| crystal | symmetry | case | method | remark | result |
|---|---|---|---|---|---|
| ZnInGaO4 | R3m | Re on Zn's site | r²SCAN | the spin is unsure | local moment on the Re atom (charge +2, in its PAW sphere) 0.84 μB |
| hydroxylated m-HfO2(-111) slab with 2.3 singly coordinated and 2.3 bridge-bonded OH groups per nm² of surface | - | C atom (bonded to N and 3 C; one of 2 alike) of intact adsorbed SiH2(NHtBu)2, 0.76 nm⁻² coverage | HSE06 ΔSCF on r2SCAN+rVV10 geometries | not checked against measurements | core-level C 1s binding-energy shift (relative to C bonded to N and 3 C in gaseous SiH2(NHtBu)2) -0.68 eV |
| hydroxylated low-cristobalite SiO2(101) with 4.9 non-geminal silanols per nm² | - | etch step (*O)3Si(OH) + HF(g) → (*O)2SiF(OH) + *OH (HF breaking the Si-O back bond), 1.63 nm² supercell | r2SCAN+rVV10 | - | Bader charge of the reacting Si atom at the transition state 3.35 e; Bader charge of the reacting O atom at the transition state -1.59 e; Bader charge of the reacting F atom at the transition state -0.81 e; Bader charge of the reacting H atom at the transition state 0.68 e |
| Si(100)-(2×1) passivated with one H per dimer atom (two per dimer) | - | etch step (*Ge)2(*GeH)SiH + F2(g) → (*Ge)2SiHF + *GeHF (F2 breaking the Si-Ge dimer bond; Ge in place of three of the site's Si neighbours), 1.18 nm² supercell | r2SCAN+rVV10 | - | zero-point correction to the reaction energy (from the separated reactants to the product) 0.08 eV |